We ran AM05+U on Mg$_{2}$CaEuLa$_{2}$ in No. 139 and found that its magnetic moment per atom is 1.24 μB/atom.
We ran DFT-LDA on V$_{4}$SiTe$_{8}$ in No. 216 and found that its magnetic moment per atom is 0.25 μB/atom.